crystal & space group & system & theory & remark & result \\
\hline
asymmetric 48.6° grain boundary (2 -5 0)/(-14 -1 8) (Σ87) in CsCl-type RuAl & - & - & PBEsol + Landauer transport & the same calculation in r2SCAN missed its lab check on pure metals' clean boundaries; a form of nearly equal energy has another resistance & resistance-area product 1.54 fΩ m²; average probability that an electron coming from the (2 $\bar{5}$ 0) grain is reflected 67.0 %; average probability that an electron coming from the ($\bar{1}$4 $\bar{1}$ 8) grain is reflected 67.5 %; G/A (Landauer) 0.4375 ×10¹⁵ S/m² \\
perovskite SrTiO3 with 1 In for Ti and 1 interstitial H in 8 formula units & - & lowest arrangement found, stress-free, space group P1, pseudocubic axes a ≤ b ≤ c, single domain at 0 K and fixed strain & r²SCAN+rVV10 with PBEsol's Born charges and ε∞ & this method missed its lab check; the cell is polar, so this may be a frozen ferroelectric's response; omits the quantum motion that keeps real SrTiO3 non-polar & mean zero-frequency dielectric permittivity ε(0) 85.9; total (electronic + ionic) dielectric constant along a 79.2; static dielectric constant along b 143; static permittivity ε$_{c}$ 35.4 \\
AlB2-type ScB$_{2}$ & #191 & monocrystalline with (10$\bar{1}$0) top facet, current flow in the plane of that facet and normal to [$\bar{1}$2$\bar{1}$0], zero surface specularity & r²SCAN + a Boltzmann size-effect model & not checked against measurements; its bulk resistivity comes from a calculation that missed its lab check & square-wire resistivity at 295 K and 5 nm linewidth 29.1 μΩ cm; square-wire resistivity at 295 K and 10 nm linewidth 19.2 μΩ cm; square-wire resistivity at 295 K and 20 nm linewidth 14.0 μΩ cm \\
chlorine-terminated Ge(001)-2×1 surface & - & reaction H2(g) + Cl* → H* + HCl(g) (exchange with a surface group; the two bonds swap partners) at a surface Sn atom next to Ge, 2.56 nm² slab cell & transition-state theory on ωB97M-V//r²SCAN+rVV10 with a CCSD(T) cluster correction & not checked against measurements & log10 r (r in s⁻¹ per free site), from the gas phase at 1 Torr and 300 °C -12.9; log10 r (r in s⁻¹ per free site), from the gas phase at 1 Torr and 400 °C -10.4; log10 r (r in s⁻¹ per free site), from the gas phase at 1 Torr and 500 °C -8.5 \\
the gas-phase reaction CH3CH2CH3 → CH3CHCH3 + H & - & - & ωB97M-V//PBE0-D3(BJ) & not checked against measurements & heat of reaction, ΔH, at 298 K 408.3 kJ mol⁻¹ \\
isolated neutral H–Te diatomic system & - & lowest-energy electronic state found & scalar-relativistic r²SCAN & - & energy difference ΔE between the second-lowest and lowest electronic configurations found at a separation of 0.25 Å 0.79 eV; energy difference ΔE between the second-lowest and lowest electronic configurations found at a separation of 0.3 Å 0.99 eV \\
Hf$_{3}$Cu$_{4}$Si$_{4}$ & #71 & structure optimized with r2SCAN, axes chosen so that c > b > a & LAK & - & areal ballistic conductance for transport normal to the (111) plane 0.410 ×10¹⁵ S/m² \\
EI fragmentation pathway PtBr + e⁻ → Pt⁺ + Br + 2e⁻ (gas phase) & - & - & ωB97M-V//ωB97X-D3(BJ) & not checked against measurements; includes a large, rough spin-orbit shift & thermochemical threshold at 0 K 11.56 eV \\
gaseous AlMe2(NC4H8) & - & NC4H8: pyrrolidino & PBE0-D3(BJ) & - & d(Al-C), centre to ligand 1.955 angstrom; d(Al-N), centre to ligand 1.777 angstrom; intrinsic atomic orbital partial charge on the central aluminum 1.14 e; net atomic charge of the central aluminum atom by Bader partitioning 2.33 e \\
monoclinic (P21/c) Hf0.5Zr0.5O2 with Ce on 12.5% of the cation sites & - & clamped to the polar phase's (001) plane at +2% biaxial strain, in its own lowest orientation, one quasi-random Hf14Zr14Ce4O64 cell & r²SCAN+rVV10 & not checked against measurements & smallest of the three pseudocubic lattice parameters 5.187 angstrom; intermediate axis length of the pseudocubic unit cell 5.195 angstrom; length of the longest pseudocubic cell edge 5.394 angstrom \\
InGaZnO$_{4}$ & #10 & Zn vacancy defect paired with H in an interstitial position, Ga and Zn ordered in rows, charge 0, spin 1/2, about C1 symmetry, nucleus: Zn with 4 O at 1.97 to 2.00 Å, 2.0 Å from the atom with the most spin & PBEsol on HSE06 geometries & this charge is never the stable one; the isotropic part lacks core polarization & ⁶⁷Zn Fermi contact parameter a -16.6 MHz; ⁶⁷Zn anisotropic hyperfine constant b (A∥ = a + 2b) -2.53 MHz \\
amorphous In-Ga-Zn oxide (In:Ga:Zn = 2:1:1) & - & In atom (with a share of the trapped electrons; neighbours O at 2.14, 2.18, 2.18 and 2.35 Å; nearest metal In at 2.80 Å; 4.04 Å from the defect) at interstitial H (charge -1; as a hydroxyl; nearest metals In at 2.6 Å, In at 2.7 Å, Zn at 2.8 Å, Ga at 2.8 Å and Zn at 3.2 Å) & LAK ΔSCF on r²SCAN geometries & not checked against measurements; a learned potential made the glass; it may ionize in a larger cell; metals trap two of the electrons, and in HSE06 such forms are almost never as stable as charge +1; without the cell's charged background, about 0.2 eV higher per unit of positive charge & In 3d chemical shift in binding energy, referenced to the average of all In sites in the defect-free film -0.78 eV \\
rock-salt-structured MgO with Mg-site Be substitution (4 in 16 f.u.) & - & SQS, no configurational averaging, zero stress, space group: P1, pseudocubic axes: a ≤ b ≤ c & r²SCAN+rVV10 & not checked against measurements & lattice parameter along the a axis 4.143 angstrom; unit cell parameter b 4.151 angstrom; c-axis lattice constant 4.178 angstrom; volume per formula unit 17.94 Å³; largest deviation of α, β or γ from 90° 1.5 deg \\
amorphous Hf2Si2O5N2 & - & reaction Si-N + HF → Si-F + H-N of one molecule with one Si-N bond, at one 1.7 Å bond picked as typical, with the attacked Si bonded to 2 O and 2 N, and the leaving N to 3 Si at angles of 122° and 123° to the bond & rev-vdW-DF2 on r²SCAN+rVV10 geometries & barely checked against measurements; a learned potential made the glass; probably about 0.2 eV too low, to judge by coupled cluster on molecules; the search is unsure in glasses with a metal; the attacked bond doesn't fully break; a higher saddle may lie on the way & TS energy (relative to the isolated molecule and bare glass) 0.98 eV \\
the gas-phase ion-pair formation e⁻ + TaF3Cl → TaF3⁺ + Cl⁻ + e⁻ & - & - & CCSD(T)//ωB97X-D3(BJ) & not checked against measurements & thermochemical threshold at 0 K 8.76 eV \\
the reaction Ta(N(CH3)2)3* → Ta(N(CH3)2)2* + N(CH3)2* on N-terminated ε-TaN(10-11) & - & - & optB88-vdW//rev-vdW-DF2 & the same calculation in rev-vdW-DF2 missed its lab check & E$_{a}$ from the adsorbed reactant 0.58 eV \\
AlEt2Cl adsorbed on bare Cu(111) & - & molecular adsorption, coverage 1.14 nm⁻² & r²SCAN+rVV10 & - & E$_{def}$(surface) 0.04 eV; deformation energy of the adsorbate 0.77 eV; adsorbate-slab interaction energy, excluding deformation energies -2.36 eV; nonlocal correlation contribution to the adsorption energy (dispersion) -0.63 eV \\
β-Si$_{3}$N$_{4}$ & - & As replacing N, N site with Si coordination number 3 and average bond distance 1.73 Å, supercell moment 0 μB for charge +2, 1 μB for charge +1 & DD-r²SCAN & one charge is never the lowest (negative U); such values missed their lab check & PL band width W(0 K) for electron capture by the +2 state 0.65 eV; free-to-bound emission linewidth at 0 K (hole capture in charge state +1) 0.43 eV \\
GaAs & - & Fe in an interstitial position, charge q = 0, 2S = 2, n$_{def}$ = 1×10²⁰ cm⁻³ & HSE06 (partly with r²SCAN force constants) + T-matrix and Boltzmann transport & the same calculation in r2SCAN missed its lab check; leaves out scattering by the defect's spin or reorientation & lattice thermal conductivity at 300 K with a boundary scattering length of 20 nm 6.13 W/(m·K); lattice thermal conductivity at 300 K with a boundary scattering length of 100 nm 12.5 W/(m·K); lattice thermal conductivity at 300 K with a boundary scattering length of 1000 nm 22.0 W/(m·K) \\
cluster of 2 Al atoms on Si(111) with each top Si atom bonded to one CH$_{3}$ & - & most stable 3D or vertical isomer & r²SCAN+rVV10 & - & shortest Al-Al distance in the cluster 2.48 angstrom; shortest interatomic distance to H in the surface 3.00 angstrom; Q$_{Bader}$ of the cluster 0.03 e; cluster net spin magnetic moment from Hirshfeld analysis 1.9 μB; metal–support adhesion energy of the whole cluster, with the free cluster held in its adsorbed shape (positive if bound) 0.20 eV \\
gas-phase DEA reaction e⁻ + IO → O⁻ + I & - & - & CCSD(T)//ωB97X-D3(BJ) & not checked against measurements & thermochemical threshold at 0 K 0.83 eV \\
a-HfO$_{2}$ slab with 6.7 surface OH per nm² & - & (3-aminopropyl)triethoxysilane adsorbed, 10 Pa gas pressure, 1.19 nm² cell & transition-state theory on ωB97M-V//r²SCAN+rVV10 & not checked against measurements; one patch of a glass that a learned potential made & log10 θ$_{eq}$ of the intact molecule at 250 °C, neglecting reactions 0.0 \\
tetragonal (P42/nmc) phase of Hf$_{0.5}$Zr$_{0.5}$O$_{2}$ doped with Ca on 6.25% of cation sites, with 3.12% of the O sites vacant for charge compensation & - & in-plane lattice fixed to the polar phase's (001) plane at -2% biaxial strain, most stable orientation of this phase, one Hf$_{15}$Zr$_{15}$Ca$_{2}$O$_{62}$ special quasirandom structure & r²SCAN+rVV10 & the tetragonal cell is distorted, and is tetragonal only on average & density 8.034 g/cm³; effective frequency of the polar lattice vibrations 262 cm^-1 \\
splitting of AgH(g) into atomic silver and atomic hydrogen & - & - & r²SCAN-D4//ωB97X-D3(BJ) & not checked against measurements & bond dissociation energy at 0 K 2.33 eV \\
initially bare bixbyite In2O3(111), after replacing 0.6 O per nm² by S & - & reaction O(surface) + H2S(g) → S(surface) + H2O(g), lateral cell area of 1.78 nm² & RPBE//r²SCAN+rVV10 & not checked against measurements & average reaction energy from zero to this coverage -1.12 eV \\
dissociative attachment process e + CHFClI → H + CFClI⁻ in the gas phase & - & - & B2GP-PLYP-D3(BJ)//ωB97X-D3(BJ) & not checked against measurements & thermochemical threshold at 0 K 1.75 eV \\
Al(N(CH$_{3}$)$_{2}$)3* + NiCl$_{2}$* → Al(N(CH$_{3}$)$_{2}$)3Cl* + NiCl* on the Al/Ni-terminated NiAl(110) surface & - & - & harmonic transition-state theory on r²SCAN+rVV10//rev-vdW-DF2 & the same calculation in rev-vdW-DF2 missed its lab check on barriers; only an estimate, as no saddle converged & log10 k$_{fwd}$ (s⁻¹ per site, unit coverages) at 200 °C -0.4; log10 k$_{fwd}$ (s⁻¹ per site, unit coverages) at 300 °C 1.6; log10 k$_{fwd}$ (s⁻¹ per site, unit coverages) at 400 °C 3.1; log10(k$_{rev}$/s⁻¹) at 300 °C, per site at unit coverages 7.2 \\
an extra H atom in amorphous Ta2N & - & mean over cells, at the most stable site & r²SCAN & a learned potential made the glass & distance from H to the nearest host atom 1.95 Å; coordination number of H 3 \\
CH$_{2}$CHCHCHO_ads on iridium (211) & - & - & optB88-vdW//rev-vdW-DF2 & the same calculation in rev-vdW-DF2 missed its lab check & formation energy relative to CH$_{4}$(g), H$_{2}$O(g) and H$_{2}$(g) 2.12 eV \\
alpha-quartz SiO$_{2}$ & - & Al replacing Si paired with N replacing O, charge +1, spin 1/2, about C1 symmetry, nucleus: N with 1 O at 1.34 Å, 1 Si at 1.82 Å and 1 Al at 1.92 Å, part of the defect and with the most spin & DD-PBE0 on HSE06 geometries & the sign means little, as η is near 1 & e²Qq/h (¹⁴N) -5.43 MHz \\
gaseous GeHFCl & - & name: chlorofluorogermyl radical & r²SCAN-D4//ωB97X-D3(BJ) & not checked against measurements & vertical IE 9.69 eV; adiabatic ionisation potential (AIP) 8.63 eV; vertical electron affinity 1.91 eV; AEA 2.72 eV; VDE (anion) 3.21 eV \\
amorphous SiBCN with 8% H (modelled as Si28B24N54C8H10) & - & reaction B-N + NH3 → B-NH2 + H-N of one molecule with one B-N bond, at one 1.51 Å bond picked for a low product, with the attacked B bonded to 3 N, and the leaving N to 1 B and 2 Si at angles of 96° and 105° to the bond & PBE0-D3(BJ) on r²SCAN+rVV10 geometries & the same calculation in r2SCAN+rVV10 missed its lab check on reaction energies; the glass is a bond-switching model; this glass's gap and easiest reactions may be those of defects & net reaction energy E$_{rxn}$ (reference: molecule in vacuum and empty glass matrix, negative values favorable) -2.25 eV \\